DFT results

HSE03 predicts that Cu5AuGa2 in I4/mmm has a density of states within about 0.4 eV of the Fermi level of 0.246 states/eV per atom.

DFT-LDA predicts that Ni4ScHfSi4 in Cmmm, #65 has a density of states within about 0.4 eV of the Fermi level of 0.591 states/eV per atom and an energy of mixing from ScNi2Si2 and HfNi2Si2 in the I4/mmm structure of -1.186 meV/atom.